We ran DFT (PBEsol) on B solute at the Σ9(221)[1$\bar{1}$0] STGB in fcc Rh (solute coverage of one atom per 0.87 nm²) (remark: the same calculation in r2SCAN missed its lab check) and found that its energy change on moving the solute from an interstitial site in bulk Rh to the most stable segregation site is -1.26 eV.